DFT results

Na2CdSTe [P3m1], +2.25% shear strain between [1-100] and [0001] by DFT-r2SCAN → calculated minimum direct band gap 1.885 eV
chalcopyrite AgGaS2 [I-42d], -1.5% biaxial strain in the (001) plane by DD-r2SCANH → calculated minimum direct band gap 2.616 eV; vs measured: unstrained AgGaS2 (I-42d): band gap 2.7 eV (300 K, thermal gap)